With DFT-r2SCAN, we obtain for orthorhombic MgTcB4 (magnesium technetium boride) in No. 65 an energy of formation of -0.3 eV per atom.
With DFT-r2SCAN, we obtain for tetragonal Ca2GaPN4 in No. 82 a shear modulus of 65 GPa and a Young's modulus of 168 GPa.
Calculations on monoclinic Sc3HfFe2Co2Sn4 in No. 6 (double counting: fixed, bands: r2scan, kelvin: 600) with r2SCAN+DMFT at 600 K with a fixed double counting, paramagnetic yield a paramagnet's gap by DMFT of 0.0 eV, a paramagnet's largest lasting local moment along one axis by DMFT of 1.23 μB and a largest instantaneous local moment along one axis by DMFT of 2.10 μB.
With DFT-r2SCAN, we obtain for tetragonal TaV4CoGa4 intermetallic in No. 83 a shear modulus of 78 GPa and a Young's modulus of 198 GPa.
Calculations on trigonal NaMg4 intermetallic in No. 147 with DFT-r2SCAN yield a volume of 25 Å³ per atom.
With DFT-r2SCAN, we obtain for trigonal Lu12Mo4Fe18CoAl in No. 164 a density of 10.06 g/cm³, an energy above competing phases of 37 meV/atom, a cohesive energy of 4.69 eV/atom and a states at Fermi level of 0.72 per eV per atom.
With DFT-r2SCAN, we obtain for orthorhombic MoMnGe (molybdenum manganese germanide) in No. 62 a density of 8.49 g/cm³, an energy above competing phases of 45 meV/atom, a cohesive energy of 4.38 eV/atom and a states at Fermi level of 0.40 per eV per atom.
Calculations on monoclinic Cu4SnO4 (copper tin oxide) in No. 13 with r2SCAN+rVV10 yield a density of 6.26 g/cm³, an energy above competing phases of 125 meV/atom and a cohesive energy of 4.37 eV/atom.
With DFT-r2SCAN, we obtain for monoclinic Sc3MoN4 (scandium molybdenum nitride) in No. 13 a largest atomic moment of 0.93 μB and a magnetisation of 0.00 T.
Calculations on CoSc2ZrO6 in P1 with r2SCAN+U yield an energy of formation of -3.3 eV per atom.
With DFT-r2SCAN, we obtain for orthorhombic GaB (gallium boride) in No. 66 a net moment of 0.0 μB per atom.
With DFT-r2SCAN, we obtain for orthorhombic Co2Hf2NbN5 (cobalt hafnium niobium nitride) in No. 36 a largest atomic moment of 1.93 μB, a magnetisation of 0.00 T and a lead of parallel spins over the best other order of -43 meV per magnetic atom.